First-principles data

r²SCAN+rVV10//rev-vdW-DF2 predicts that splitting of chemisorbed H₂O into adsorbed OH and a hydrogen adatom on Al-terminated NiAl(100) (remark: not checked against measurements) has a reaction energy (each species adsorbed separately) of -1.61 eV. HSE06+D3(BJ) gives interstitial H near the interface of amorphous SiO2 on monolayer MoS2 (0.4 Å into the monolayer MoS2 from interface 1, bonded to 1 O at charge +1, bonded to 1 H at charge -1) (remark: one site in one model; a metastable level; the defect moves or rebonds away from this site; its depth differs with its charge; this method missed its lab check; includes rebonding) a vertical level above valence band of monolayer MoS2 (charge 0 to -1) of 2.12 eV, a relaxation energy after the vertical transition (charge 0 to -1) of 0.62 eV and a mass-weighted displacement ΔQ between the charge states (0/-1) of 7.4 amu^½ Å. r²SCAN ΔSCF on HSE06 geometries predicts that an O atom (bonded to 1 Si at 1.63 Å and 1 Al at 1.69 Å with an angle of 124°; 4.7 Å from the defect's centre; 0.8 Å into the amorphous SiO2 from the interface) at interstitial H (charge -1; 2.2 Å into the amorphous Al2O3 from the interface) in a stack of all-amorphous Al₂O₃-on-SiO₂ stack (remark: atoms' shifts narrowly missed their lab check; one small model of the interface; includes a wider rearrangement of the stack; includes this model's interface dipole) has a core-level O 1s binding-energy shift (relative to the mean line inside the amorphous Al2O3 without the defect) of -0.34 eV. PBEsol on r²SCAN+rVV10 geometries gives an isolated slab with 6 metal-atom layers built from bulk ferroelectric Pca21 HfO₂ in the (111) orientation (polar axis c, with 1 × (OH⁻ added on the positive face and H⁺ added on the negative face), doped with 1 La for Hf and 1 interstitial H per 45 Å² cell, dopants in the outermost cation layer at the polarization's negative face) (remark: not checked against measurements) a solution energy (taking up hexagonal La2O3 and H2O and giving off monoclinic HfO2) of -1.702 eV per La. optB88-vdW//rev-vdW-DF2 predicts that the reaction Al(CH₃)₃* → Al(CH₃)₂* + CH₃* on Al-terminated Al₃Ta(110) precovered with 8.6 CH₃O per nm² (surface cell area 1.4 nm²) (remark: this method puts whole depositions too far uphill; an adsorbed state may be short-lived; the surface itself rearranges; the layer rearranges into a higher form than its reference, and a lower one may exist; the layer has a lower arrangement that the search missed) has a reaction energy (each species adsorbed separately) of -0.32 eV. PBEsol ΔSCF on r²SCAN geometries gives a Ge-on-Si substitution (GeSi) in sinoite (Si₂N₂O) (charge -2, atom: O with 1 Si at 1.60 Å and 1 Ge at 1.83 Å, 1.8 Å from the defect) (remark: such values missed their lab check; metastable, as the same atoms form a lower defect) a core-level O 1s binding-energy shift (relative to the perfect crystal) of -2.84 eV. DD-PBE0 on HSE06 geometries gives interstitial O adjacent to a Zr-on-Hf substitution (Oᵢ–Zr_Hf) in m-HfO₂ (charge -1, spin 1/2, about C1 symmetry, nucleus: Zr with 8 O at 2.06 to 2.38 Å, part of the defect, 2.35 Å from the atom with the most spin) (remark: this charge is never the stable one; the isotropic part lacks core polarization) an axial ⁹¹Zr hyperfine coupling b (A∥ = a + 2b) of -0.43 MHz. r2SCAN predicts that SiC in #216 ([110] compression with full transverse and shear relaxation) (remark: past the first instability in r2SCAN) has a transverse strain (along [001], at 14% compressive strain) of 4.3 %, a transverse strain (along [001], at 16% compressive strain) of 5.0 %, a transverse strain (along [001], at 18% compressive strain) of 5.4 %, a transverse strain (along [001], at 20% compressive strain) of 5.9 %, a transverse strain (along [001], at 20.8% compressive strain) of 6.1 % and a transverse strain (along [001], at 22% compressive strain) of 6.2 %.